{"compound": "4H-SiC", "system": "interstitial tantalum atom, polytype 4H, defect charge +3, defect conc. 1E20/cm3, excl. free-carrier scattering, directional avg.", "method": "r2SCAN + T-matrix and Boltzmann transport", "remark": "this method missed its lab check on dopants that give free carriers; the defect's scattering is probably a little low", "LTC at 300 K with a 20 nm boundary MFP [W m⁻¹ K⁻¹]": 19.9, "LTC at 300 K with a 100 nm boundary MFP [W m⁻¹ K⁻¹]": 34.5, "LTC at 300 K with a 1000 nm boundary MFP [W m⁻¹ K⁻¹]": 49.1}